First-principles data

Calculations on a threefold-coordinated N with a dangling bond (bonded to two Al and one Ga) near SiO$_2$/Al$_{0.25}$Ga$_{0.75}$N interfaces on polar Al$_{0.25}$Ga$_{0.75}$N faces (0.8 Å into the Al0.25Ga0.75N from interface 2, the N face, (000-1), of Al0.25Ga0.75N against SiO2, total charge 0, reaction: N-H → bare N + H on a nearby anion) with DFT (r2SCAN) (remark: one path at one site in one model; the end is hardly a minimum; only H's modes are counted, with one too many at the saddle; not checked against measurements) yield a ZPE correction to the forward barrier (H) of -0.057 eV, a ΔZPE of the forward barrier for D of -0.040 eV, a ZPE(transition state) − ZPE(final state) for hydrogen of -0.040 eV, a ZPE(transition state) − ZPE(final state) for deuterium of -0.028 eV, a reaction ZPE change, products minus reactants, with ¹H of -0.017 eV and a ZPE correction to the reaction energy (D) of -0.012 eV.
Calculations on a Si_2O≡Si• defect near the interface of the Al-doped HfO$_2$/SiO$_2$/Si(001) stack (0.4 Å into the Si from interface 4, the lower (001) face of Si against SiO2, total charge 0, reaction: Si• + H2 → Si-H + H) with DFT (r2SCAN) (remark: one path at one site in one model; the released atom ends up bonded, not free; an end point may not be fully relaxed; more than one step, with one saddle converged; the path dips below its start; the reactants have a lower arrangement; only H's modes are counted; the same calculation in HSE06 missed its lab check) yield a ZPE correction to the forward barrier (H) of -0.142 eV, a ΔZPE of the forward barrier for D of -0.100 eV, a ZPE(transition state) − ZPE(final state) for hydrogen of -0.197 eV, a ZPE(transition state) − ZPE(final state) for deuterium of -0.139 eV, a reaction ZPE change, products minus reactants, with ¹H of 0.055 eV and a ZPE correction to the reaction energy (D) of 0.039 eV.